Cr₂AlC (chromium aluminium carbide) [R3m], (11-20) surface plane, 4.2 Å thick film
functional: PBEsol
magnetic moment per atom: 0.34 μB/atom